Calculated properties

Compound	Space group	Method	Volume [Å^3/atom]
triclinic C16H4I4N4	No. 2	PET-OMAD-S+D3(BJ) (machine-learned potential)	13.9